Simulation summary

Crystal & Symmetry & Case & Functional & Atomic volume [Å³/atom] \\
\hline
Ag2BiIn5Ni2 & No. 156 & - & DFT (r2SCAN) & 21 \\
Cd2Mg2S3Te & No. 160 & - & vdW-DF-C09 & 26 \\
GaMnRhRu & No. 160 & - & hybrid DFT (HSE06) & 14 \\
CuIr3Si4Zr2 & No. 115 & - & optPBE-vdW & 16 \\
CuFO2 & No. 20 & - & DFT (PBEsol) & 10 \\
AgCl6CoK2 & No. 164 & - & DFT (PBEsol) & 26 \\
GePb2S3 & No. 38 & - & SevenNet-0 (machine-learned potential) & 26 \\
AlCo2Mn & No. 225 & biaxially strained by +1.6% in the (110) plane & MACE-MPA-0 (machine-learned potential) & 12 \\